Computed values

[optB88-vdW] YSc2N3 (space group P-3m1) (remark: doubtful: it includes the strain energy of another functional's geometry): formation energy = -2.10 eV/atom
[PBEsol] Sr2SnS4 (space group Ama2, no. 40) (remark: doubtful: it includes the strain energy of another functional's geometry): formation energy = -1.43 eV/atom
[PBE] ZnGeN2 (space group R3m): formation energy = -0.02 eV/atom
[r2SCAN] La2PbTiO6 (space group P4/mmm): formation energy = -2.61 eV/atom
[PBE+D3(BJ)] ZrReS2Te2 (space group P-6m2): formation energy = -0.69 eV/atom
[r2SCAN+rVV10] Bi2TiAlO6 (space group Amm2, no. 38) (remark: doubtful: it includes the strain energy of another functional's geometry): formation energy = -2.32 eV/atom
[MACE-MPA-0 (machine-learned potential)] Mg2HgIn2Ga (space group Pm, no. 6): formation energy = -0.07 eV/atom
[PBE+D3] ordered InTe0.5Se0.5 (space group R3m, no. 160): formation energy = -0.44 eV/atom
[PBEsol] scandium tantalate (ScTaO4) (space group P-4m2, no. 115): formation energy = -3.17 eV/atom
[PET-OMAD-S (machine-learned potential)] Sn2Si3CGe4 (space group R3m, no. 160): formation energy = 0.26 eV/atom
[LDA] Li2Ag4O3 (space group P-3m1, no. 164): formation energy = -0.70 eV/atom
[MACE-MPA-0 (machine-learned potential)] IrPtAu2 (space group P-6m2, no. 187): formation energy = 0.24 eV/atom
[LDA] Janus SnSSe (space group P3m1): formation energy = -0.40 eV/atom
[PBE] Sr2ZrRuO6 (space group C2/m, no. 12) (remark: doubtful: it includes the strain energy of another functional's geometry): formation energy = -2.56 eV/atom
[r2SCAN] In2AlAs3 (space group P-3m1, no. 164) (remark: doubtful: it includes the strain energy of another functional's geometry): formation energy = -0.18 eV/atom
[PBEsol] Zr2CN (space group P-3m1, no. 164): formation energy = -1.47 eV/atom